Simulation summary

YCuZrS4 in Imma by DFT (r2SCAN) → average potential for lithium uptake down to 0.05 V 0.97 V, gravimetric Li capacity (0.05 V lower cut-off) 504 mAh/g, volume expansion on discharge to 0.05 V vs. Li metal 53 %
Cu6FeO8 in Fm-3m by DFT (r2SCAN) → average potential for lithium uptake down to 0.05 V 1.81 V, gravimetric Li capacity (0.05 V lower cut-off) 901 mAh/g, volume expansion on discharge to 0.05 V vs. Li metal 75 %
YCuS2 in P3m1, metal: Li, role: anode by r²SCANh → average potential for lithium uptake down to 0.05 V 0.76 V, gravimetric Li capacity (0.05 V lower cut-off) 495 mAh/g, volume expansion on discharge to 0.05 V vs. Li metal 66 %
Nb4S5 in R3m by r²SCAN+rVV10 → average potential for lithium uptake down to 0.05 V 1.11 V, gravimetric Li capacity (0.05 V lower cut-off) 504 mAh/g, volume expansion on discharge to 0.05 V vs. Li metal 98 %
TiTa2O6(O2) in F222 by DFT (r2SCAN) → average potential for lithium uptake down to 0.05 V 1.04 V, gravimetric Li capacity (0.05 V lower cut-off) 764 mAh/g, volume expansion on discharge to 0.05 V vs. Li metal 80 %
Nb7S9 in R3 by r²SCAN+rVV10 → average potential for lithium uptake down to 0.05 V 1.12 V, gravimetric Li capacity (0.05 V lower cut-off) 514 mAh/g, volume expansion on discharge to 0.05 V vs. Li metal 94 %
CuSc2S4 in Fd-3m by DFT (r2SCAN) → average potential for lithium uptake down to 0.05 V 0.89 V, gravimetric Li capacity (0.05 V lower cut-off) 761 mAh/g, volume expansion on discharge to 0.05 V vs. Li metal 73 %
CuZr2S4 in Fd-3m by DFT (r2SCAN) → average potential for lithium uptake down to 0.05 V 0.96 V, gravimetric Li capacity (0.05 V lower cut-off) 573 mAh/g, volume expansion on discharge to 0.05 V vs. Li metal 72 %
Y2Cu2S3 in R-3m by DFT (r2SCAN) → average potential for lithium uptake down to 0.05 V 0.42 V, gravimetric Li capacity (0.05 V lower cut-off) 401 mAh/g, volume expansion on discharge to 0.05 V vs. Li metal 77 %
Sc2ZrS4 in Cmmm by r²SCAN+rVV10 → average potential for lithium uptake down to 0.05 V 0.41 V, gravimetric Li capacity (0.05 V lower cut-off) 693 mAh/g, volume expansion on discharge to 0.05 V vs. Li metal 85 %